Calculated properties

| Formula | Case | Theory | Remark | log10 D (cm²/s) at 100 °C, q = +1 | log10 D (cm²/s) at 200 °C, q = +1 | log10 D (cm²/s) at 300 °C, q = +1 | log10 D (cm²/s) at 400 °C, q = +1 |
|---|---|---|---|---|---|---|---|
| interstitial H in amorphous InGaZnO4 | 168-atom sample no. 8 | HISS + transition-state theory with r2SCAN prefactors | a learned potential made the glass; the activation energy is too high, to judge by measurements; corrected for the glass's own relaxation | -20.8 | -16.7 | -14.1 | -12.3 |